First-principles data

At the HSE06//r2SCAN+rVV10 level, the reaction NH2(surface) + HBr(g) → Br(surface) + NH3(g) on GaN(10-10) with one NH<sub>2</sub> on each top Ga and one H on each top N, after 4.1 NH<sub>2</sub> per nm² are replaced by Br (0.99 nm^2 surface supercell) (remark: not checked against measurements) shows an average ΔE of reaction over the coverage range from zero to the present coverage of -1.04 eV and a mean differential reaction energy over the coverage step from 2.0 per nm² to this coverage of -0.91 eV. At the rev-vdW-DF2//r2SCAN+rVV10 level, the reaction H(g) → H(surface) on initially bare Rh(111), after adsorbing 24.1 H per nm² (0.75 nm² cell) (remark: r2SCAN+rVV10 missed its lab check; a rebuilt layer, which a real surface needn't reach; r2SCAN+rVV10's magnetism here may be an artefact) shows an average ΔE of reaction over the coverage range from zero to the present coverage of -2.68 eV. At the RPBE//r2SCAN+rVV10 level, the reaction OH(surface) + HCl(g) → Cl(surface) + H2O(g) on Ge(100)-(2×1) with mixed OH/H termination (one OH and one H on every dimer, all OH on a common side of the row) in which 3.1 OH/nm² have been swapped for Cl (1.28 nm^2 surface supercell) (remark: r2SCAN+rVV10 missed its lab check on metals) shows an average ΔE of reaction over the coverage range from zero to the present coverage of -0.57 eV and a mean differential reaction energy over the coverage step from 2.3 per nm² to this coverage of -0.62 eV. According to rev-vdW-DF2//r2SCAN+rVV10, the reaction H2S(g) → S(surface) + H2(g) on rearranged form of bare C54-TiSi2(001), after adsorbing 3.8 S per nm² (1.57 nm² cell) (remark: not checked against measurements; a rebuilt layer, which a real surface needn't reach) has an average ΔE of reaction over the coverage range from zero to the present coverage of -1.98 eV. At the rev-vdW-DF2//r2SCAN+rVV10 level, the reaction HBr(g) → Br(surface) + 1/2 H2(g) on InP (110) surface, bare before adsorption, with 16.3 × 10¹⁴ Br atoms/cm² adsorbed (1.47 nm^2 surface supercell) (remark: r2SCAN+rVV10 missed its lab check on metals; a lower structure may exist; a rebuilt layer, which a real surface needn't reach) shows an average ΔE of reaction over the coverage range from zero to the present coverage of -0.72 eV. At the rev-vdW-DF2//r2SCAN+rVV10 level, the reaction HI(g) → I(surface) + 1/2 H2(g) on Ru(10-10) surface carrying 13.1 adsorbed iodine atoms per nm², with no termination before adsorption (0.92 nm^2 surface supercell) (remark: r2SCAN+rVV10 missed its lab check; a rebuilt layer, which a real surface needn't reach; its electronic state is in doubt; r2SCAN+rVV10's magnetism here may be an artefact) shows an average ΔE of reaction over the coverage range from zero to the present coverage of -1.20 eV. At the r2SCAN+rVV10 level, the reaction 1/2 O2(g) → O(surface) on Ag(111) surface carrying 4.6 adsorbed oxygen atoms per nm², with no termination before adsorption (0.86 nm^2 surface supercell) (remark: this method missed its lab check; a rebuilt layer, which a real surface needn't reach) shows an average ΔE of reaction over the coverage range from zero to the present coverage of -0.59 eV and a mean differential reaction energy over the coverage step from 3.5 per nm² to this coverage of -0.54 eV. At the rev-vdW-DF2//r2SCAN+rVV10 level, the reaction O(surface) + F2(g) → 2 F(surface) + 1/2 O2(g) on initially bare rutile SnO2(110), after replacing 4.7 O per nm² by 2 F each (1.29 nm² cell) (remark: not checked against measurements; sensitive to the slab's thickness) shows an average ΔE of reaction over the coverage range from zero to the present coverage of -4.47 eV. According to rev-vdW-DF2//r2SCAN+rVV10, the reaction H(surface) + 1/2 F2(g) → F(surface) + 1/2 H2(g) on diamond(111), with one H on each top C atom, after replacing 9.1 H per nm² by F (0.88 nm² cell) (remark: r2SCAN+rVV10 missed its lab check on metals) has an average ΔE of reaction over the coverage range from zero to the present coverage of -1.91 eV. At the rev-vdW-DF2//r2SCAN+rVV10 level, the reaction OH(surface) + HCl(g) → Cl(surface) + H2O(g) on (0001) face of α-quartz SiO<sub>2</sub> with 9.7 geminal silanols per nm², after 6.3 OH per nm² were substituted by Cl (1.44 nm^2 surface supercell) (remark: not checked against measurements; a rebuilt layer, which a real surface needn't reach) shows a mean differential reaction energy over the coverage step from 3.5 per nm² to this coverage of 0.41 eV. According to rev-vdW-DF2//r2SCAN+rVV10, the reaction OH(surface) + HBr(g) → Br(surface) + H2O(g) on hydroxylated m-HfO<sub>2</sub> (001) surface, bridging OH density 7.6 nm⁻², following replacement of 1.9 OH nm⁻² by Br (1.05 nm^2 surface supercell) (remark: not checked against measurements) has an average ΔE of reaction over the coverage range from zero to the present coverage of -0.04 eV and a mean differential reaction energy over the coverage step from 0.9 per nm² to this coverage of -0.03 eV. At the RPBE//r2SCAN+rVV10 level, the reaction O(surface) + H2S(g) → S(surface) + H2O(g) on initially bare α-Al2O3(1-102), after replacing 6.6 O per nm² by S (1.22 nm^2 surface supercell) (remark: not checked against measurements; a rebuilt layer, which a real surface needn't reach) shows an average ΔE of reaction over the coverage range from zero to the present coverage of 0.40 eV and a mean differential reaction energy over the coverage step from 4.1 per nm² to this coverage of -0.04 eV.